Compound & Symmetry & Case & Functional & Result \\
\hline
ordered Ba$_{0.75}$Ca$_{0.25}$H$_2$ & Pm$\bar{3}$m, cubic & - & PBE & birefringence (n$_e$ − n$_o$) 0.000 \\
tantalum manganese antimonide (Ta$_3$Mn$_3$Sb$_2$) & Pmm2, orthorhombic & biaxially strained by +2.4% in the (010) plane & r2SCAN & density of electronic states g(E) within roughly 0.2 eV on either side of the Fermi level 0.859 states/eV per atom; spin polarization around the Fermi energy -6.42 %; highest spin magnetic moment among all atomic sites 3.499 μ_B \\
Al6 S1 Se5 & - & two-dimensional (2D) nanosheet, under an in-plane biaxial strain of +1% & PBEsol & strain-induced change in total energy 1.442 meV/atom; mean normal membrane stress (tension positive) 0.925 N/m \\
PtNi$_2$Fe$_3$ intermetallic & P3m1, trigonal & - & PBEsol & cell volume per atom 11.8 Å3/atom \\